* aluminum vacancy diffusion along the Σ3(111)[1-10] STGB in CsCl-structured NiAl: RPBE (remark: not checked against measurements) point-defect segregation energy from bulk NiAl (negative if exothermic) -0.17 eV
* diffusion of the Al vacancy along the coincidence interface of NiAl(110) with bcc Ta(110), matched at 2:3 surface cells, rotated by 0°, Ta strained by 0.1% and 0.1%: r²SCAN (remark: this method missed its lab check; an idealized interface) point-defect segregation energy from bulk NiAl (negative if exothermic) -0.28 eV
* diffusion of the Ni self-interstitial along the coincidence interface of NiAl(110) with Ru(0001), matched at 8:15 surface cells, rotated by 30°, Ru strained by -0.2% and -2.2%: RPBE (remark: the same calculation in r2SCAN missed its lab check; an idealized interface) point-defect segregation energy from bulk NiAl (negative if exothermic) -1.83 eV
* diffusion of the Ni self-interstitial along the metastable form of the coincidence interface of NiAl(110) with N-terminated wurtzite AlN(000-1), matched at 8:11 surface cells, rotated by 12.4°, AlN strained by 3.7% and -2.7%: RPBE (remark: the same calculation in r2SCAN missed its lab check; an idealized interface; the defect's lowest form includes an antisite, and might come apart; the clean interface may be only metastable) point-defect segregation energy from bulk NiAl (negative if exothermic) -3.29 eV